DFT results

Na2LiCoH6 (sodium lithium cobalt hydride) [No. 164] by TM (remark: doubtful: it includes the strain energy of another functional's geometry) => energy of formation -0.30 eV per atom
Pt-Ag-Cu compound Pt9AgCu2 [No. 123], neutral Ag-on-Pt antisite defect (site 4 of 4), 48-atom supercell by r²SCAN+SOC => density of states within about 0.4 eV of the Fermi level 0.828 states/eV per atom
Ba3SrSeTe3 [No. 38] by PET-OMAD-S (machine-learned potential) => energy of formation -1.80 eV per atom
Sr2SiF8 [No. 12], (001) slab, film 8.7 angstroms in thickness by GGA-PBEsol => surface energy 0.51 J/m²
TaO2F [Imma] by HSE => volume 15.1 Å³ per atom
K2FeO6I [No. 225], neutral O monovacancy, 40-atom supercell by rVV10 (remark: not the ground state; doubtful: the moment doesn't fit the electron count, so bands are partly filled on this k-mesh) => net spin moment of the cell 19.54 μB, largest spin moment on one atom 3.879 μB
SrY2S3 [P-3m1], (11-20) surface, 4.0 Å film by HSE => density of states within about 0.2 eV of the Fermi level 0.398 states/eV per atom
antiperovskite Ca3SnO [Pm-3m], Na substituting for Ca, 4.76% Na by r²SCAN => lattice constant a 4.812 Å, mean distance from the doped site to its 2 nearest neighbours 2.490 Å, change in volume per atom -0.354 %
alpha-PbO2-type MgF2, (010) slab, film 5.6 angstroms in thickness by HSE => ionization potential 10.26 eV
Ba-Mg-Al compound BaMg7Al5 [No. 8], neutral Al monovacancy (next to 3 Al and 7 Mg), 26-atom supercell by sX-LDA => density of states within about 0.4 eV of the Fermi level 0.377 states/eV per atom
ScHf6N8 (scandium hafnium nitride) [No. 225], neutral B at an interstitial site, 60-atom supercell by r²SCAN => largest shift of a host atom 0.383 Å
ferroelectric LiTaO3 by SevenNet-l3i5+D3(BJ) (machine-learned potential) => elastic constant C44 70.38 GPa, Poisson's ratio (Hill average) 0.262, longitudinal speed of sound in a polycrystal 5.523 km/s, transverse speed of sound in a polycrystal 3.139 km/s, elastic Debye temperature 472.5 K [observed: C44 = 94 GPa (single crystal, 298 K, constant field), Poisson's ratio = 0.207 (trigonal, 298 K, Hill average of measured adiabatic single-crystal elastic constants), longitudinal speed of sound = 6.19 km/s, transverse speed of sound = 3.6 km/s, Debye temperature = 504 K (from elastic constants, tantalum-rich crystal)]
SrMg2PtGa [I4mm], (100) surface, 4.4 Å film by GGA-PBEsol => surface energy 0.86 J/m²
Mg-Au-Al compound MgAu8Al2 [No. 2], Si atom occupying an Al lattice site, site fraction 1/6 by GGA-PBEsol => density of states within about 0.4 eV of the Fermi level 0.245 states/eV per atom
Ti2VO6 (titanium vanadium oxide) [No. 58] by HSE => volume 10.7 Å³ per atom
ordered ZrTe2.5S0.5 [No. 6] by DFT-LDA => density of states within about 0.4 eV of the Fermi level 0.336 states/eV per atom, energy of mixing from ZrS3 and ZrTe3 in the P21/m structure 28.49 meV/atom
La2Ni3Si2 (lanthanum nickel silicide), slab cut parallel to the (001) plane, film thickness ~12 Å, plane indexed on the ordered lattice by HSE => computed band gap 0.00 eV
KH3Cu2P2O8F2 [No. 12], neutral P monovacancy, 36-atom supercell by HSE => computed widest gap near the Fermi level 1.821 eV, computed gap between filled and empty levels 1.561 eV, net spin moment of the cell 7 μB, largest spin moment on one atom 1.069 μB
Ti-W-Rh-Co compound TiWRh3Co3 [No. 115], neutral W-on-Co antisite defect (next to 2 Co, 6 Rh, 2 Ti and 2 W), 32-atom supercell by r²SCAN+rVV10 => density of states within about 0.4 eV of the Fermi level 0.711 states/eV per atom
Cr3CoTe8 (chromium cobalt telluride) [No. 12], freestanding sheet, 2-layer by rVV10 => net moment 0.60 μB per atom
Ta-W-Mo compound Ta3WMo2 [No. 65], (100) slab, film 4.6 angstroms in thickness by r²SCAN+SOC => surface energy 2.85 J/m²
NbWMo3 [I4mm], (100) surface, 6.3 Å film by GGA-PBEsol => work function 4.07 eV
Pd-Ni-Al compound PdNi2Al3 [No. 123], (110) slab, film 8.2 angstroms in thickness by r²SCAN (remark: doubtful) => density of states within about 0.2 eV of the Fermi level 0.432 states/eV per atom
ordered Sn0.8Ge0.2Te [No. 166] by GGA-PBEsol => lattice constant a 4.387 Å, lattice constant c 53.92 Å, density 6.572 g/cm³, mean distance to the nearest neighbour 3.092 Å, shortest distance between two atoms 2.995 Å
Au3SnP7 (gold tin phosphide) [No. 11], Te atom occupying a P lattice site (site 3 of 4), site fraction 1/28 by GGA-PBEsol => computed gap between filled and empty levels 0.000 eV
BaSi2-type BaGe2, Sr atom occupying a Ba lattice site (9-fold site), site fraction 1/16 by r²SCAN => lattice constant a 9.130 Å, lattice constant b 6.832 Å, lattice constant c 11.68 Å, mean distance from the doped site to its 9 nearest neighbours 3.451 Å, change in volume per atom -0.849 %
RbRuCl6 (rubidium ruthenium chloride) [No. 166], F atom occupying a Cl lattice site, site fraction 1/24 by optB88-vdW => net spin moment of the cell 0.000 μB, largest spin moment on one atom 1.817 μB
Mn3Ga2Al [Cmmm], (100) surface, 3.8 Å film by HSE => work function 4.09 eV
InTe (indium telluride) [No. 166], freestanding sheet, 2-layer by r²SCAN+D3(BJ) => cleavage energy 0.25 J/m²
La3Pd3Ge (lanthanum palladium germanide) [No. 44], (010) slab, film 4.3 angstroms in thickness by HSE (remark: doubtful: it includes the strain energy of another functional's geometry) => surface energy 0.99 J/m²
pyrochlore Sc2Mn2O7, Y atom occupying a Sc lattice site, site fraction 1/8 by r²SCAN => lattice constant a 9.618 Å, mean distance from the doped site to its 8 nearest neighbours 2.334 Å, change in volume per atom 1.304 %
Ca2Mg2CuP3 (calcium magnesium copper phosphide) [No. 194], neutral Mg-on-Cu antisite defect, 48-atom supercell, elemental reference states by PBEsol+D3 (remark: doubtful: it includes the strain energy of another functional's geometry) => defect formation energy 0.50 eV